Computed values

Calculations on an O vacancy with added F near the interface of amorphous La2O3 on amorphous SiO2 (1.8 Å into the amorphous La2O3 from interface 1) with r2SCAN (remark: one site in one model; a lower electronic state wasn't relaxed; not checked against measurements) yield a binding energy (positive if bound) relative to interstitial F 5.2 Å into the amorphous La2O3 (Fermi level at the CBM of amorphous La2O3) of 0.24 eV.